K8BC7 in P2, distant dopant pair by CHGNet 0.3.0 (machine-learned potential) -> pair interaction energy (negative = attractive) 0.082 eV
NiCu5Al2 in P4/mmm by PBEsol -> density of electronic states g(E) within roughly 0.4 eV on either side of the Fermi level 0.375 states/eV per atom
La2PdCu in Amm2, (010) surface, 5.9 Å film by vdW-DF2 -> density of electronic states g(E) within roughly 0.2 eV on either side of the Fermi level 1.070 states/eV per atom
Ba2Cu3VS6 in C2/c, Sb substituting for S (4-fold site), 1 in 12 by r2SCAN -> ΔE_sub 2.45 eV
Ag8Cu in C2/m by r2SCAN -> min. internuclear distance 2.714 Å
TiNbVIr, (110) thin film, ~13 Å thick by PBEsol -> theoretical VBM–CBM gap 0.00 eV
BeAg2GeS4 in I-4, Se_S defect, 3.12% Se doping by HSE06 -> theoretical maximum gap around the Fermi energy 2.643 eV, theoretical gap between the highest occupied and lowest unoccupied levels 2.643 eV
Mg6MnO8 in Fm-3m by HSE06 -> theoretical maximum gap around the Fermi energy 4.238 eV, theoretical gap between the highest occupied and lowest unoccupied levels 4.238 eV, largest atomic spin magnetic moment 2.798 μB
YScB4 in P6/mmm, Zr substituting for Y, 1 in 9 by LDA -> density of electronic states g(E) within roughly 0.4 eV on either side of the Fermi level 0.317 states/eV per atom
TaW3Mo4 in Pmmm, Re_W defect (site 2 of 2), site fraction 1/12 by rev-vdW-DF2 -> density of electronic states g(E) within roughly 0.4 eV on either side of the Fermi level 0.493 states/eV per atom
NiSn2 (010) surface in Pnma, 4.0-Å-thick slab by TM -> vacuum work function 4.49 eV
InGa2AlP4 in Pmm2, Pb_In defect, site fraction 1/4 by r2SCAN+rVV10 -> theoretical maximum gap around the Fermi energy 0.762 eV, theoretical gap between the highest occupied and lowest unoccupied levels 0.000 eV